crystal & case & theory & remark & shortest bond from adsorbate Ga to surface Ti [Å] & shortest bond from adsorbate C to surface Ti [Å] & shortest bond from adsorbate Ga to surface Si [Å] & shortest bond from adsorbate H to surface Ti [Å] & largest change in Ga-C bond length on adsorption [Å] & largest change in C-H bond length on adsorption [Å] \\
\hline
GaEt3 adsorbed on bare C54-TiSi2(001) & undissociated, 0.64 molecules/nm² & r²SCAN+rVV10 & the thin slab distorts; the surface is metastable, as it has a lower form; at best metastable, as a reacted form is lower in r2SCAN+rVV10 & 2.92 & 2.48 & 2.50 & 2.04 & 0.123 & 0.022 \\